Crystal & Symmetry & System & Theory & Remark & Result \\
\hline
MgZr(BO$_{3}$)$_{2}$ & #148 & - & HSE06 & - & calculated band gap E$_{g}$ 6.07 eV \\
Mg$_{3}$Nb$_{6}$O$_{11}$ & #164 & - & G0W0 with spin-orbit coupling & - & calculated band gap E$_{g}$ 1.18 eV \\
LiSr$_{2}$GaAs$_{2}$F$_{2}$ & #115 & - & r2SCAN & - & shear modulus μ 37 GPa; elastic modulus (E) 91 GPa \\
EuNiIn$_{4}$ & #63 & - & r2SCAN & - & volume per atom 22.7 Å3/atom \\
Ag$_{3}$Hf$_{2}$F$_{14}$ & #2 & - & r2SCAN & - & shear modulus μ 21 GPa; elastic modulus (E) 52 GPa \\
NiMn$_{2}$S$_{4}$ & #74 & - & r2SCAN & - & bulk modulus 81 GPa \\
HfSe & #62 & - & r2SCAN & - & total magnetic moment per atom 0.00 μ_B/atom \\
tetracyanoethylene (C$_{6}$N$_{4}$) & #14 & (1 0 0) surface & r2SCAN+D4 & - & surface energy σ 0.13 J/m2 \\
Ca$_{2}$Ce$_{2}$H$_{9}$ & #139 & - & r2SCAN & the magnetic order is undecided & total magnetic moment per atom 0.00 μ_B/atom \\
vanadium dioxide (VO$_{2}$) & #5 & - & HSE06 & the magnetic order is undecided & maximum magnetic moment on an individual atom 0.76 Bohr magnetons; volume magnetization μ$_{0M}$ 0.34 T; energy of the lowest non-ferromagnetic order relative to the ferromagnetic state 1 meV per magnetic atom \\
CNS$_{2}$F$_{5}$ & #2 & - & r2SCAN+rVV10 & - & enthalpy of formation -1.07 eV atom⁻¹ \\
Sc$_{6}$Au$_{5}$Cd & #65 & (1 0 0) surface & r2SCAN & - & work function φ 3.77 eV \\